NbAl3 (niobium trialuminide) (I4/mmm, no. 139), bound He–vacancy pair, with the vacancy on the Nb site, by PBEsol on rescaled r²SCAN geometries (remark: not checked against measurements) => log10 of the vacancy-to-host-atom ratio at which half of the helium is trapped at 100 °C -37.7, log10 of the vacancy-to-host-atom ratio at which half of the helium is trapped at 400 °C -21.2, log10 of the vacancy-to-host-atom ratio at which half of the helium is trapped at 800 °C -13.5
IrSi (iridium monosilicide) (Pnma, no. 62), bound He–vacancy pair, with the vacancy on the Ir site, by PBEsol on rescaled r²SCAN geometries (remark: not checked against measurements) => log10 of the vacancy-to-host-atom ratio at which half of the helium is trapped at 100 °C -25.5, log10 of the vacancy-to-host-atom ratio at which half of the helium is trapped at 400 °C -14.4, log10 of the vacancy-to-host-atom ratio at which half of the helium is trapped at 800 °C -9.3